Computed values

Crystal	Space group	Case	Functional	Remark	Result
4H-silicon carbide	-	vacant carbon site paired with silicon-site vanadium, at the hexagonal C site and the quasi-cubic Si site, total magnetic moment 0 μB (charge -1) and 1 μB (charge -2), metastable state of charge -1	r²SCAN	may be a broken-symmetry spin state; from an extrapolated curve; such barriers missed their lab check, and real ones can be far lower	classical barrier for hole capture at charge state -2 (configuration-coordinate diagram) 2.13 eV
beta-gallium oxide	-	vacancy–carbon complex (VO–CO), 3-fold Ga-coordinated O site (mean distance 1.91 Å) and 4-fold Ga-coordinated O site (mean distance 2.01 Å), total magnetic moment 1 μB for q = -1 and 0 μB for q = -2, metastable configuration for q = -2	HISS	one charge is never the lowest (negative U)	mass-weighted lattice relaxation ΔQ between the -1 and -2 charge states 3.22 amu^½ Å; max. atomic displacement, -1/-2 0.32 Å
GeH4 on bare tetragonal rutile TiO2(110)	-	coverage 0.87 per nm², reacted: split into GeH3 (on O) and H (on O), 1 Ge-H bond opened	r2SCAN+rVV10	not checked against measurements; electrons probably enter the slab's conduction band, so it's sensitive to the cell and method; depends on the slab's thickness; other products may be lower	energy change on reactive adsorption of the gas-phase molecule (negative if exothermic) -0.78 eV
rhombohedral bismuth selenide	R-3m	selenium-site carbon (CSe), 6c site, 3-fold coordinated by bismuth, average site–Bi distance 2.85 Å	r2SCAN+rVV10	-	number of unpaired electrons in the -1 charge state 1; number of unpaired electrons in the -2 charge state 0.0
reaction AlH3(N(CH3)3)* → AlH2(N(CH3)3)* + H* on Al-terminated Al3Ta(110) precovered with 7.2 Br per nm²	-	cell cross-section 1.4 nm^2	r2SCAN+rVV10//rev-vdW-DF2	the same calculation in rev-vdW-DF2 missed its lab check on clean surfaces' barriers; the layer has a lower arrangement that the search missed; the surface itself rearranges; may include a further rebuilding of the surface	transition-state energy relative to the gas-phase reactant -0.66 eV
amorphous In-Ga oxide (In:Ga = 1:5)	-	O atom (bonded to 3 Ga; 2.96 Å from the defect) at an O vacancy (charge +2; the missing O was bonded to 1 In and 2 Ga; nearest metals Ga at 2.2 Å, Ga at 2.4 Å, Ga at 2.8 Å, Ga at 2.8 Å and In at 2.9 Å)	r²SCAN	such values missed their lab check; a learned potential made the glass	C_Q (e²qQ/h) of ¹⁷O 4.25 MHz; quadrupole asymmetry parameter η 0.25
amorphous gallium zinc oxide with an atomic Ga:Zn ratio of 1:1	-	nearest metal to an H on metal at an O vacancy holding two H (charge +2)	HSE06 ΔSCF on r2SCAN geometries	not checked against measurements; a learned potential made the glass; some sites include a lasting rearrangement of the glass	Ga 2p binding energy shift scatter (1σ, 7 sites where the selected atom is Ga) 0.21 eV
clean monoclinic HfO2(-111) surface	-	intact adsorbed MgCp2, surface coverage 0.76 nm⁻²	r2SCAN on r2SCAN+rVV10 geometries	partly dissociated, with a bond stretched by over 18%	vacuum-level shift upon adsorption (vs. the adsorbate-free surface) -0.22 eV
reaction HCOOH* → HCO* + OH* on Ru(10-15) precovered with 2.4 Me-amd per nm²	-	1.69 nm² cell, Me-amd: N,N'-dimethylacetamidinate	harmonic transition-state theory on RPBE//rev-vdW-DF2	any barrier to entering the layer is left out	log10 of the unblocked reaction probability per gas-surface encounter at 300 °C (no blocking by the layer) -11.8
clean Pt(111) surface	-	C atom (in CH3; bonded to 3 H, and to Pt of the surface; one of 2 alike) of reacted AlMe3 (split into CH3Al (on Pt) and 2 × CH3 (on Pt)), surface coverage 0.94 nm⁻²	r2SCAN+rVV10	other products may be lower	interatomic distance between bonded C and H atoms 1.09 Å; carbon–platinum bond distance to the surface 2.06 Å; perpendicular height above the outermost heavy atom of the adsorbate-free substrate 2.3 Å
F⁻ attack on a GeH2(SiH3)-SiH3 cluster representing SiGe with Ge–Si bond rupture in aqueous medium	-	extra explicit H2O: 6, etchant: 1 mol/L, pathway: direct, no adduct	B3LYP-D4/C-PCM	this method missed its lab check; rough, as its top isn't a saddle; ωB97M-V's barriers for Ge and SiGe are far above those from measured etch rates	free energy rise between the two structures that determine the ωB97M-V barrier (25 °C) 178.9 kJ mol⁻¹
O vacancy in the near-interface region of the SiO2/4H-SiC stack with polar interfaces, model 3	-	0.6 Å into the amorphous SiO2 from interface 2, the C face, (000-1), of 4H-SiC against SiO2, total charge 0, reaction: Si-C + H2 → Si-H + H-C	HISS + transition-state theory with a kT/h prefactor	one path at one site in one model; may include a change elsewhere in the stack; not checked against measurements	log10 of the ZPE-corrected forward rate constant in s⁻¹ at 125 °C -25.3; log10 of the ZPE-corrected forward rate constant in s⁻¹ at 400 °C -9.4; log10 k_−1 (k_−1 in s⁻¹, reverse step, ZPE-corrected) at 125 °C -18.5; log10 k_−1 (k_−1 in s⁻¹, reverse step, ZPE-corrected) at 400 °C -5.4
Si2N2O/Si(001)	-	Si dangling bond (backed by three Si, a centre of the Pb family) with added OH near the interface, d_int = 0.9 Å (in Si, from interface #1)	r²SCAN	one site in one model; its depth differs with its charge; this method missed its lab check	length of the O-H bond, charge 0 0.966 Å; harmonic O-H stretching-mode wavenumber (q = 0) 3718 1/cm; anharmonic O-H stretch vibration wavenumber, q = 0 3530 1/cm; harmonic ν̃(O–D) for defect charge 0 2707 1/cm; anharmonic O-D LVM wavenumber, q = 0 2607 1/cm
InGaZnO4 quenched into the amorphous state at 3 K ps⁻¹	-	Ga atom (bonded to 4 O; 2.70 Å from the defect) at an O vacancy (charge +2; the missing O was bonded to 2 In and 2 Zn; nearest metals Zn at 2.1 Å, In at 2.2 Å, In at 2.3 Å, Zn at 2.5 Å and Ga at 2.7 Å)	r²SCAN	not checked against measurements; a learned potential made the glass; includes a lasting rearrangement of the glass; without the cell's charged background, about 0.2 eV higher per unit of positive charge; with the core hole its sign may differ	Ga 1s binding energy shift in the initial-state approximation, relative to the Ga mean in the pristine film 0.27 eV; change in the atom's initial-state Ga 1s binding energy on introducing the defect 0.27 eV
O-vacancy defect close to the Al2O3-on-GaAs(001) interface (GaAs termination: Ga)	-	0.1 Å into the amorphous Al2O3 from interface 1, the upper cation-terminated (001) face of GaAs against Al2O3	HISS	one site in one model; a metastable level in HSE06; includes a wider rearrangement of the stack; the same calculation in HSE06 missed its lab check	(+1/0) charge transition level above the VBM of GaAs 1.27 eV
hydrogenated amorphous silicon carbide (a-SiC:H, 42 at.% H, Si40C44H60 cell)	-	reaction Si-H + CH3OH → Si-OCH3 + H2 of one molecule with one Si-H bond, at one 1.49 Å Si–H bond selected for a low transition-state energy, attacked Si coordinated by 1 H and 3 C, leaving H by 1 Si	r2SCAN+rVV10	the glass is a bond-switching model	change in zero-point energy on forming the prereaction complex from the gas-phase molecule and the empty glass 0.04 eV; zero-point energy correction to the transition-state energy relative to the free gas and the empty glass -0.07 eV; vibrational zero-point term in the reaction energy (starting from the free molecule and the gas-free glass, ending with the by-product as free gas) -0.18 eV
gas-phase ion-pair formation e⁻ + Ti(NMe2)3(SMe) → Ti(NMe2)3⁺ + SMe⁻ + e⁻	-	-	B2GP-PLYP-D3(BJ)//ωB97X-D3(BJ)	not checked against measurements	0 K thermochemical limit for the reaction 7.23 eV
bare wurtzite ZnO(10-10)	-	reaction BCl3 → BCl2* + Cl* (dissociative adsorption), slab area 1.34 nm² per cell	r2SCAN+rVV10	charges from the smooth valence density	net charge on the reacting Zn atom from Bader analysis of the transition state 1.26 e; net charge on the reacting O atom from Bader analysis of the transition state -1.50 e; net charge on the reacting B atom from Bader analysis of the transition state 2.11 e; net charge on the reacting Cl atom from Bader analysis of the transition state -0.58 e
beta-Si3N4	P63/m	B on Si's site next to P on Si's site, charge +1, C1 symmetry, local vibrational mode: the highest of 2 found about its light atoms, in a phonon gap	RPBE at r2SCAN's lattice	its lab check passed, but had no case like this; the defect has a further local mode, which wasn't calculated	ω_harm (84-site cell, 1 k-point) 813 1/cm
amorphous In-Ga-Zn-O (In:Ga:Zn = 1:4:1)	-	O atom (bonded to 1 In, 2 Ga and 1 Zn; 3.99 Å from the defect) at interstitial H (charge -1; as H on metal; nearest metals Ga at 1.7 Å, Zn at 1.9 Å, Zn at 2.6 Å, Ga at 3.1 Å and Ga at 3.3 Å)	r²SCAN	such values missed their lab check; a learned potential made the glass; usually not the lowest form at this charge	C_Q (e²qQ/h) of ¹⁷O 2.38 MHz; quadrupole asymmetry parameter η 0.70
amorphous In-Ga-Zn oxide (In:Ga:Zn = 1:3:6)	-	Ga atom (with a share of the trapped electrons; neighbours O at 1.92, 1.93 and 1.94 Å; nearest metal Zn at 2.41 Å; 3.89 Å from the defect) at an O vacancy holding one H (charge -1; as H on metal; the missing O was bonded to 1 Ga and 3 Zn; nearest metals Ga at 1.8 Å, Zn at 2.0 Å, Zn at 2.0 Å, Zn at 2.6 Å and In at 3.3 Å)	r²SCAN	such values missed their lab check; a learned potential made the glass; it may ionize in a larger cell; metals trap two of the electrons, and in HSE06 such forms are almost never as stable as charge +1; the sign means little, as η is near 1	⁷¹Ga NMR quadrupolar coupling parameter C_Q -18.6 MHz; quadrupole asymmetry parameter η 0.90
solution equilibrium [Y(H2O)8]^3+ + C10H12N2O8^4- <=> [Y(C10H12N2O8)(H2O)2]^- + 6 H2O (water as solvent)	-	ligand, in any protonation state: ethylenediaminetetraacetate	ωB97M-V/SMD//B3LYP-D4 with no outer waters	this method missed its lab check; the method's mean absolute error on like measurements is 9.3 log units	log₁₀ K_bind (25 °C) 49.2; standard reaction Gibbs energy at 25 °C -280.9 kJ mol⁻¹
Cu substituting for Ni at the coincidence interface of Si-terminated NiSi2(111) with Ti-terminated TiN(111)	-	one solute atom per 0.88 nm², matched at 7:12 surface cells, rotated by 10.9°, TiN strained by -2.8% and -2.8%	RPBE	the same calculation in r2SCAN missed its lab check; an idealized interface, with no sites tried inside the TiN; the conductor would break within itself first	effect of solute on work of separation, per solute atom, Rice-Wang (positive = cohesion-enhancing, negative = embrittling), NiSi2-side fracture surface carrying the solute 0.26 eV
C-on-O substitutional defect near the amorphous Al2O3/amorphous In3GaZn2O8 heterointerface	-	2.3 angstroms inside the In3GaZn2O8 (amorphous) from interface 1	r²SCAN	one site in one model; one charge is only metastable; the glass itself may hold the carrier; a nearby site is lower; a lower state of another sort isn't counted; includes a wider rearrangement of the stack; an unsure charge correction; the same calculation in HSE06 missed its lab check	+6/+4 trap level above the valence band edge of amorphous In3GaZn2O8 1.64 eV